[v2-sregTM] NbNi (P4/mmm): density of states within about 0.2 eV of the Fermi level = 0.915 states/eV per atom, mean Fermi velocity = 4.409 10⁵ m/s
[r2SCAN] GaInCu2Se2Te2 (#5): calculated band gap = 0.34 eV
[r2SCAN] carbon nitride imide (HC2N3), neutral N interstitial, cell size N_atoms = 48: net spin moment of the cell = 1 μB, largest spin moment on one atom = 0.276 μB
[HSE06] ZrMoO4 (Cmmm): largest spin moment on one atom = 1.299 μB
[r2SCAN] Y6Zn5Sn (Immm): density of states within about 0.4 eV of the Fermi level = 0.656 states/eV per atom
[r2SCAN+rVV10] Ta2CrC3 (P-3m1), Nb substituting for Cr, 1 in 8: density of states within about 0.4 eV of the Fermi level = 0.274 states/eV per atom, spin polarisation near the Fermi level = 0.21 %, net spin moment of the cell = 16.52 μB, largest spin moment on one atom = 2.363 μB
[HSE06] LaKSiSe4 (#4), neutral Se antisite on the Si site, cell size N_atoms = 28: mean outward shift of the defect site's first shell of neighbours = 0.194 Å, largest shift of a host atom = 0.502 Å
[r2SCAN] Mo2Ta3(110) (#139), 6.8 Å thick film: density of states within about 0.2 eV of the Fermi level = 0.871 states/eV per atom
[r2SCAN+D3(BJ)] Zr2TiS6 (P-3m1): lattice constant a = 3.596 Å, lattice constant c = 17.33 Å
[BEEF-vdW] Ag4Y3Mg (#123), neutral missing Y atom (site 1 of 3), cell size N_atoms = 32: density of states within about 0.4 eV of the Fermi level = 0.774 states/eV per atom
[HSE06] SnMg3STe3 (#8): mean distance from Te to its 6 nearest neighbours = 3.020 Å
[PBEsol] MnFe2Co2 (Fmmm) (remark: without LO-TO splitting): highest zone-center phonon = 310 cm-1